When Cu2ZnGeTe4 (I-42m) is calculated with r²SCANh (remark: doubtful), the calculated bandgap energy is 0.34 eV.
When Cr4Zn2CS (P-3m1) is calculated with MVS (remark: not the ground state; doubtful), the calculated bandgap energy is 0.00 eV.
When HfTi2S2Se4 (P3m1) is calculated with HSE06+D3(BJ) (remark: doubtful), the calculated bandgap energy is 0.32 eV.
We ran HISS on C10H16N2O2 (P-1) (at p = 1 GPa) and found that its calculated bandgap energy is 4.46 eV.
We ran B3PW91 on tetragonal bismuth ferrite (uniaxially strained by -1.2% along [110]) (remark: doubtful: the step to a band edge, which was taken from another method's bands, may not hold here) and found that its calculated bandgap energy is 3.53 eV.
We ran HSE03 on BaNiPb2 (Cmcm) and found that its calculated bandgap energy is 0.00 eV.
When BaZnInGa2 (Imm2) is calculated with HSE06 hybrid DFT, the calculated bandgap energy is 0.00 eV.
When C6H4Br2S (P21/c) (at p = 1.5 GPa) is calculated with RS-DDH, the calculated bandgap energy is 4.19 eV.
When BaMoSe3 (P63/mmc) (at p = 1 GPa) is calculated with HSE06 hybrid DFT, the calculated bandgap energy is 0.00 eV.
When CsRbNa2Cd2O4 (C2) ((001) biaxial strain, ε = -2.4%) is calculated with HSE06 hybrid DFT, the calculated bandgap energy is 2.68 eV.
We ran HISS on CsCrSb2S7 (C2) and found that its calculated bandgap energy is 3.01 eV.
When Hg3Be5S7Se (P3m1) is calculated with HSE06 hybrid DFT, the calculated bandgap energy is 1.33 eV.
We ran HSE06+D3(BJ) on C26H26S2 (P-1) (remark: doubtful: the cell isn't fully relaxed) and found that its calculated bandgap energy is 3.18 eV.
When HMnOCl (Cmc21) is calculated with HSE06 hybrid DFT, the calculated bandgap energy is 4.53 eV.
When CdMg7S6Se2 (P3m1) is calculated with DFT (PBEsol), the calculated bandgap energy is 2.29 eV.
When Ca3In3Si2TaO14 (P321) is calculated with HSE06 hybrid DFT, the calculated bandgap energy is 4.62 eV.
When C10H18Br2N4S2Sn (P-1) (at p = 1 GPa) is calculated with DFT-LDA, the calculated bandgap energy is 3.40 eV.
We ran r²SCAN0 on SrZrTeO6 (P312) and found that its calculated bandgap energy is 5.88 eV.
We ran HSE06 hybrid DFT on SrCaSnGeSe4 (P-1) (remark: doubtful: the cells may differ in a second way, such as a distortion that only some of them made, so their differences needn't come from the stated change) and found that its calculated bandgap energy is 1.36 eV.
We ran r²SCAN+rVV10 on W2Mo2SeTe7 (Cm) (+2% biaxial strain in the (100) plane, other dimensions held) and found that its calculated bandgap energy is 0.59 eV.
When AgSbAs (P213) (at p = 1 GPa) is calculated with HSE12s, the calculated bandgap energy is 0.00 eV.
When YWN3 (C2/c) is calculated with DFT (PBEsol), the calculated bandgap energy is 2.35 eV.
We ran rVV10 on C6H6N4O2 (P-1) (+1% biaxial strain in the (100) plane) and found that its calculated bandgap energy is 2.30 eV.
When Hf4FeGa (P4/mcc) is calculated with HSE06 hybrid DFT, the calculated bandgap energy is 0.00 eV.
When Cs2PF6 (Fm-3m) is calculated with r²SCAN+rVV10 (remark: doubtful: a missing or small moment may come from starting with too little spin, or none), the calculated bandgap energy is 0.00 eV.
When Co2RuSi2 (R3m) (on the lattice of Co2NiSi2) is calculated with HISS, the calculated bandgap energy is 0.00 eV.
When C4H6S4 (P21/c) is calculated with DSH, the calculated bandgap energy is 2.78 eV.
When NdAs2O4Cl (P4/mmm) is calculated with BEEF-vdW, the calculated bandgap energy is 0.00 eV.
We ran DFT (PBEsol) on Y2MnAl4Ge2 (I4/mmm) and found that its calculated bandgap energy is 0.00 eV.
When AlGaSe2 (Cm) is calculated with TASK, the calculated bandgap energy is 2.43 eV.
We ran DD-RSH-CAM on K7NaO4 (Imm2) and found that its calculated bandgap energy is 3.25 eV.
When BaTiO3 (P4mm) is measured, the band gap is 3.2 eV (undoped). When tetragonal perovskite BTO is calculated with GW (G0W0@PBE), the calculated bandgap energy is 3.34 eV.